{"compound": "amorphous SiO2 surface bearing 4.1 OH groups per nm²", "system": "reaction O-H* + Ru(chd)(CO)3 → O-Ru(CO)3(chd·H)* (Ru(chd)(CO)3 = tricarbonyl(1,3-cyclohexadiene)ruthenium) at a full inhibitor layer of acetic acid (bound by AcOH + OH* → C2H3O2* + H2O; 3.4 per nm²), surface cell area 1.45 nm²", "method": "HSE06-D3(BJ)//r²SCAN+rVV10", "remark": "not checked against measurements; one patch of a glass that a learned potential made; the slab has a lower form", "transition-state energy (relative to the separated reactants) [eV]": 2.61, "activation barrier (from the adsorbed state) [eV]": 3.35, "shift of the transition-state energy by the inhibitor (inhibited less uninhibited surface, each at its best site) [eV]": 2.74, "reaction energy (from the separated reactants to the adsorbed products) [eV]": 1.46}